Simulation summary

formula  symmetry  method  remark  result
tetragonal TaNbRhAu intermetallic  P4mm  r2SCAN meta-GGA  -  principal EFG component Vzz at the Ta site 8.12 ×10²¹ V/m²; EFG asymmetry parameter η at the Ta site 0.00; absolute value of eQV_zz/h at the tantalum nucleus 623 MHz; maximum tantalum nuclear quadrupole resonance (NQR) frequency 133 MHz; principal EFG component Vzz at the Nb site 1.53 ×10²¹ V/m²; EFG asymmetry parameter η at the Nb site 0.00
tetragonal Cu4Ca2GeAs3  P-4m2  r2SCAN meta-GGA  metallic, and in good metals electrons carry most of the heat  ratio of bulk modulus to shear modulus 2.70; longitudinal speed of sound 4.67 km/s; sound velocity vT (shear mode) 2.32 km/s; average speed of sound 2.61 km/s; T_Debye 299 K; glass limit of κ_lat 0.77 W/m·K
ZrNiCd  Cmcm  r2SCAN meta-GGA  -  imaginary part of the interband dielectric function at 3 eV 15; imaginary part of the interband dielectric function at 5 eV 6.2
orthorhombic HfBa5N4F2  Amm2  r2SCAN meta-GGA  -  principal EFG component Vzz at the Hf site 0.62 ×10²¹ V/m²; EFG asymmetry parameter η at the Hf site 0.59; absolute value of eQV_zz/h at the hafnium nucleus 50.5 MHz; maximum hafnium nuclear quadrupole resonance (NQR) frequency 10.4 MHz; principal EFG component Vzz at the F site 0.24 ×10²¹ V/m²; EFG asymmetry parameter η at the F site 0.87
orthorhombic FeCoRhIr intermetallic  Pmmm  r2SCAN meta-GGA  -  n(Fe 3d) per atom summed over filled states 6.4; band center ε_3d − EF of occupied Fe states -3.63 eV; n(Co 3d) per atom summed over filled states 7.5; band center ε_3d − EF of occupied Co states -3.08 eV; n(Rh 4d) per atom summed over filled states 8.4; band center ε_4d − EF of occupied Rh states -2.91 eV
orthorhombic barium yttrium nickel oxide BaY2NiO5  Immm  r2SCAN+U  -  average Bader volume of Ba 23.1 Å3; average Bader volume of Y 12.4 Å3; average Bader volume of Ni 8.5 Å3; average Bader volume of O 13.4 Å3
trigonal calcium iridium oxide CaIr2O6  P-31m  r2SCAN shifted to the HSE06 gap  -  n(E ⊥ c) at 589 nm 3.03; refractive index nc at 589 nm 2.33
Y3Ni6Sn5  Immm  r2SCAN meta-GGA  -  average Bader charge of Y 1.65 e; average Bader charge of Ni -0.53 e; average Bader charge of Sn -0.35 e